PtAl2 (Fm-3m), fluorite structure, hydrostatically compressed to 4 GPa then sheared on (001) along [110], all other stresses relaxed, zero strain and stress at the pressurized state by r2SCAN meta-GGA (remark: past the first instability in r2SCAN) -> separation of the neighboring aluminum atoms pulled apart most when sheared to 10.5% strain 3.082 Å, separation of the neighboring aluminum atoms pulled apart most when sheared to 14% strain 3.149 Å, separation of the neighboring aluminum atoms pulled apart most when sheared to 17.5% strain 3.225 Å, separation of the neighboring aluminum atoms pulled apart most when sheared to 21% strain 3.300 Å, separation of the neighboring aluminum atoms pulled apart most when sheared to 24.5% strain 3.374 Å, separation of the neighboring aluminum atoms pulled apart most when sheared to 28% strain 3.450 Å